First-principles data

- bare W(110), reaction Hf(NEtMe)4 → C12H31HfN4* + H* (by C-H scission; Hf(NEtMe)4 = tetrakis(ethylmethylamido)hafnium) at a full inhibitor layer of butanethiol (bound by BuSH → C4H9* + S* + ½ H2; 2.7 per nm²), 1.48 nm² cell: optB88-vdW//r2SCAN+rVV10 (remark: not checked against measurements; its electronic state is in doubt; the inhibitors move aside, over an unknown barrier) activation barrier (from the adsorbed state) 1.06 eV